First-principles data

Task: estimate the r2SCAN meta-GGA result for Ba2GaSbO6 (Fm-3m).
Answer: m_e* 0.18 m_0

Task: estimate the r2SCAN meta-GGA result for ordered Zn0.5Cd0.5At2 (P222_1) (2/2 superlattice).
Answer: m_e* 0.23 m_0

Q: What does HLE17 give for CaMnSiCO6 (R3) (remark: doubtful)?
A: The m_e* is 0.85 m_0.

Task: estimate the DFT (PBEsol) result for PbZn3Se2Te2 (R3m).
Answer: m_e* 0.47 m_0